Simulation summary

formula; case; method; min. optical phonon freq. at Γ (imag. as negative) [cm⁻¹]
LiNbO3-type TaLiO3; (0001) biaxial strain, ε = +3%; DFT-PBEsol; 127.2